nickel monoaluminide (Pm-3m), single F atom in the nickel vacancy (V_Ni), shifted away from the vacancy centre,, CsCl-type structure, 108-site supercell by r²SCAN (remark: not checked against measurements) -> site-preference energy vs. off-center F in an Al vacancy, at equal Δμ for all host elements 1.90 eV, site preference energy (by which it's more stable than interstitial F, with the chemical potentials of the host's elements equally far below the pure elements') 1.59 eV